{"formula": "Ti3AlC", "sg": "Pm-3m", "case": "(110) surface, ending in TiAlC over 2 Ti and, on the other side, ending in 2 Ti over TiAlC", "xc": "r²SCAN", "average surface energy of the two slab faces [J m⁻²]": 2.74, "mean direction-averaged surface stress (tensile positive) [N/m]": 2.1}
{"formula": "Ba2LaRu0.25Bi0.75O6", "sg": "P-1", "case": "random-alloy phase", "xc": "r²SCAN", "mixing enthalpy [meV atom⁻¹]": 3.9, "solid-solution interaction parameter W [eV per shared site]": 0.208, "theoretical density [g/cm3]": 6.88, "volume in excess of the Vegard's law prediction [%]": -0.1}
{"formula": "SnSb2Se5", "sg": "P1", "xc": "r2SCAN+rVV10", "ΔEf [eV atom⁻¹]": -0.24}
{"formula": "BaSi2P2", "sg": "P4_2mc", "case": "O-for-P substitution, in the growth that favours it most", "xc": "r2SCAN with HSE06 band edges", "formation energy at the VBM for charge state +1 [eV]": 0.96, "formation energy at the VBM for charge state -1 [eV]": 3.12}
{"formula": "Mg3CaSiN4", "sg": "I4_1/a", "case": "Li-for-Mg substitution, site 16f at 0.02 0.09 0.06, in the growth that favours it most", "xc": "r2SCAN with HSE06 band edges", "remark": "further charges may be stable", "ΔHf (EF = E_VBM + Eg/2) [eV]": 0.45}
{"formula": "AgAlTe0.75S1.25", "sg": "I-42d", "case": "random-alloy phase", "xc": "HSE", "computed band-gap energy [eV]": 2.13}
{"formula": "rhombohedral AlLaO3", "sg": "R-3c", "case": "missing Al atom neighboring a N-for-O substitution", "xc": "PBE0", "remark": "N_O–v_Al(+5) may not be converged; the host may rearrange around v_Al(+2); a lower state of v_Al(+2) may be missing", "pairing energy (energy cost of separating the pair) for N_O (q = +3) + V_Al (q = +2) -> (N_O–V_Al) (q = +5) [eV]": 7.20}
{"formula": "PtMgBa3O6(01-12) slab", "sg": "R-3c", "case": "outermost layer O, subsurface Ba, from the bulk band edges", "xc": "HSE", "CBM depth below vacuum [eV]": 0.64}